{"formula": "Li3Ta8Ir8Al3Sn3Ge2", "sg": "No. 160", "xc": "TASK", "TASK-calculated energy separation between the lowest direct gap and the fundamental gap [eV]": 0.00}